Within vdW-DF2, tetragonal Ru2AlP [P4/mmm] is found to have an enthalpy of formation of -0.36 eV atom⁻¹.